At the DFT (LDA) level, the (001) face of Li$_{4}$SeO$_{5}$ (space group C2/c) (7.8 Å film) shows an ionization energy of 5.62 eV.
According to MVS, the (100) face of CuIrS$_{2}$ (space group P2/m) (17.7 Å film) has an ionization energy of 3.80 eV.
According to LDA+U+SOC, the (11-20) face of CsYMnBr$_{6}$ (space group P312) (3.5 Å film) has an ionization energy of 6.25 eV.
At the DFT-PBEsol level, the (11-20) surface of ScMoO2 (space group R-3m) (6.0 Å film) shows an ionization energy of 1.91 eV.
According to DFT (LDA), the (11-20) face of potassium hydrogen sulfide (space group R3m) (4.9 Å film) has an ionization energy of 5.21 eV.
At the HISS level, a neutral Bi vacancy in a sheet of NiBi2F8 (33-atom cell) (remark: doubtful) shows an ionization energy of 9.81 eV.
According to N12-SX, the (11-20) face of FrPbCO$_{3}$F (space group P-6m2) (8.1 Å film) has an ionization energy of 6.32 eV.
At the DFT-HSE06 level, the (100) face of CdZn$_{4}$Se$_{4}$Te (space group Imm2) (8.2 Å film) shows an ionization energy of 5.98 eV.
According to PBEsol+D3(BJ), a sheet of zinc telluride (space group R-3m) (3 layers) has an ionization energy of 5.10 eV. In experiments on ZnTe (cubic), the ionisation energy is 5.76 eV (298 K, photoelectric threshold).
At the WC level, the (10-10) face of rubidium nickel tribromide (space group P6$_{3}$/mmc) (12.5 Å film) (remark: not the ground state) shows an ionization energy of 4.68 eV.
According to DFT-HSE06, the (11-20) surface of KAuCl2 (space group P6_3/mmc) (12.4 Å film) has an ionization energy of 6.71 eV.
According to r2SCAN+rVV10, the (010) face of strontium iron niobate (space group P2$_{1}$/c) (11.1 Å film) (remark: not the ground state) has an ionization energy of 5.27 eV.
According to DFT-r2SCAN, the (10-10) face of MgSc$_{2}$SnO$_{6}$ (space group P-3m1) (8.7 Å film) has an ionization energy of 5.52 eV.
According to HSEsol, the (001) face of cesium plutonyl chloride (space group C2/m) (17.7 Å film) has an ionization energy of 7.66 eV.
At the DFT-PBEsol level, the (100) face of CsKPdH$_{4}$ (space group I-4m2) (12.1 Å film) shows an ionization energy of 4.46 eV.
According to sX-LDA, the (010) surface of SnO (space group P212121) (13.6 Å film) has an ionization energy of 5.20 eV. Experimentally, SnO (P4/nmm) has an ionisation energy of 4.65 eV (film, p-type, measured in air, photoelectron spectroscopy in air).